Simulation summary

At the DFT (r2SCAN) level, YScRuRh (space group F-43m) shows an absorption cross section per particle volume (C_abs/V) for a small sphere immersed in water, 400 to 700 nm of 20 μm²/μm³ and an absorption cross section per particle volume (C_abs/V) for a small sphere immersed in water, 700 to 1350 nm of 6.3 μm²/μm³.
At the DFT (r2SCAN) level, CaCuIn (space group Pnma) shows an absorption cross section per particle volume (C_abs/V) for a small sphere immersed in water, 400 to 700 nm of 19 μm²/μm³ and an absorption cross section per particle volume (C_abs/V) for a small sphere immersed in water, 700 to 1350 nm of 4.8 μm²/μm³.
According to DFT (r2SCAN), LaIr2SnP (space group P4/nmm) has an absorption cross section per particle volume (C_abs/V) for a small sphere immersed in water, 400 to 700 nm of 14 μm²/μm³ and an absorption cross section per particle volume (C_abs/V) for a small sphere immersed in water, 700 to 1350 nm of 6.9 μm²/μm³.
According to r²SCAN+rVV10, Sc3C2 (space group R-3m) has an absorption cross section per particle volume (C_abs/V) for a small sphere immersed in water, 400 to 700 nm of 14 μm²/μm³ and an absorption cross section per particle volume (C_abs/V) for a small sphere immersed in water, 700 to 1350 nm of 4.5 μm²/μm³.
According to DFT (r2SCAN), LaAg2Zn10 (space group Fmmm) has an absorption cross section per particle volume (C_abs/V) for a small sphere immersed in water, 400 to 700 nm of 14 μm²/μm³ and an absorption cross section per particle volume (C_abs/V) for a small sphere immersed in water, 700 to 1350 nm of 3.4 μm²/μm³.
At the DFT (r2SCAN) level, YSc2AuC (space group P4/mmm) shows an absorption cross section per particle volume (C_abs/V) for a small sphere immersed in water, 400 to 700 nm of 15 μm²/μm³ and an absorption cross section per particle volume (C_abs/V) for a small sphere immersed in water, 700 to 1350 nm of 7.2 μm²/μm³.
According to DFT (r2SCAN), Ni9Ga2Al (space group P4/mmm) has an absorption cross section per particle volume (C_abs/V) for a small sphere immersed in water, 400 to 700 nm of 17 μm²/μm³ and an absorption cross section per particle volume (C_abs/V) for a small sphere immersed in water, 700 to 1350 nm of 3.0 μm²/μm³.
At the DFT (r2SCAN) level, ScNb6Sn6 (space group P6/mmm) shows an absorption cross section per particle volume (C_abs/V) for a small sphere immersed in water, 400 to 700 nm of 14 μm²/μm³ and an absorption cross section per particle volume (C_abs/V) for a small sphere immersed in water, 700 to 1350 nm of 4.7 μm²/μm³.
According to r²SCAN+rVV10, EuSe (europium(II) selenide) (space group Pm-3m) has an absorption cross section per particle volume (C_abs/V) for a small sphere immersed in water, 400 to 700 nm of 6.4 μm²/μm³ and an absorption cross section per particle volume (C_abs/V) for a small sphere immersed in water, 700 to 1350 nm of 6.8 μm²/μm³.
According to DFT (r2SCAN), Y2Cu3Si (space group Fmmm) has an absorption cross section per particle volume (C_abs/V) for a small sphere immersed in water, 400 to 700 nm of 32 μm²/μm³ and an absorption cross section per particle volume (C_abs/V) for a small sphere immersed in water, 700 to 1350 nm of 4.4 μm²/μm³.
At the DFT (r2SCAN) level, SrLa2Rh4As4 (space group Pmmm) shows an absorption cross section per particle volume (C_abs/V) for a small sphere immersed in water, 400 to 700 nm of 18 μm²/μm³ and an absorption cross section per particle volume (C_abs/V) for a small sphere immersed in water, 700 to 1350 nm of 5.6 μm²/μm³.
According to DFT (r2SCAN), BaMgAu2 (space group Pnma) has an absorption cross section per particle volume (C_abs/V) for a small sphere immersed in water, 400 to 700 nm of 32 μm²/μm³ and an absorption cross section per particle volume (C_abs/V) for a small sphere immersed in water, 700 to 1350 nm of 5.9 μm²/μm³.